DFT results

At the r2SCAN meta-GGA level, Ga₂AlN₂Sb (Cm) shows a ΔE_f of -0.38 eV/atom. At the SG4 level, TaNb2Au3 (P4/mmm) shows a ΔE_f of -0.13 eV/atom. According to DFT-LDA, PbZn₃Se₂Te₂ (Amm2) (remark: doubtful: it includes the strain energy of another functional's geometry) has a ΔE_f of -0.37 eV/atom. At the DFT (PBEsol) level, Ba₂SrS₃ (P3̄m1) shows a ΔE_f of -2.15 eV/atom. At the PET-OMAD-S (machine-learned potential) level, Ta3W5 (Im-3m) shows a ΔE_f of -0.07 eV/atom. According to r2SCAN meta-GGA, SrPtNi (Imma) has a ΔE_f of -0.50 eV/atom. According to RPA@r2SCAN, HfHgS₂ (P3m1) has a ΔE_f of -1.33 eV/atom. At the DFT (PBEsol) level, Rb2MgH4 (I4/mmm) shows a ΔE_f of -0.27 eV/atom.